| Crystal | Symmetry | System | Method | Mean outward displacement of first-shell atoms from the defect site [Å] | Largest atomic shift in the host crystal [Å] |
|---|---|---|---|---|---|
| rhombohedral Ta2Nb2TiC5 | R3m | neutral antisite Ta on the Nb sublattice (site 1 of 2), 40-site supercell | DFT (r2SCAN) | -0.015 | 0.016 |
| rhombohedral SrLa3Rh8 | R3m | neutral Rh vacancy (site 1 of 4), 36-site supercell | DFT (r2SCAN) | 0.048 | 0.152 |
| monoclinic ordered Ga2Se1.5Te1.5 | Cm | neutral antisite Ga on the Te sublattice (site 2 of 3), 30-site supercell | DFT (r2SCAN) | -0.068 | 0.157 |
| rhombohedral ordered In0.75Al0.25P | R-3m | neutral P vacancy (next to 3 Al and 3 In), 32-site supercell | DFT (r2SCAN) | 0.180 | 0.246 |